Simulation summary

Q: What does LAK give for AlW4Mo5 (space group P4/mmm)?
A: The optical reflectivity at a wavelength of 589 nm is 61.10 %, the index of refraction at 589 nm is 3.619, the k at 589 nm is 3.984, the index of refraction at 193 nm is 1.359 and the k at 193 nm is 3.374.

Task: estimate the GGA-PBEsol result for PtCu3 (space group Pmm2) (uniaxial [010] strain of -2%).
Answer: optical reflectivity at a wavelength of 589 nm 64.74 %, index of refraction at 589 nm 2.308, k at 589 nm 3.904 and k at 193 nm 1.680

Q: What does GGA-PBEsol give for Mg3Lu4Ga (space group P4/mmm)?
A: The optical reflectivity at a wavelength of 589 nm is 58.32 %, the index of refraction at 589 nm is 2.358, the k at 589 nm is 3.370, the index of refraction at 193 nm is 1.081 and the k at 193 nm is 2.119.

Q: What does MGGAC give for TaZrAl4 (space group F-43m) (on the lattice of HfZrAl4)?
A: The optical reflectivity at a wavelength of 589 nm is 52.99 %, the index of refraction at 589 nm is 3.780, the k at 589 nm is 3.052, the index of refraction at 193 nm is 1.390 and the k at 193 nm is 2.615.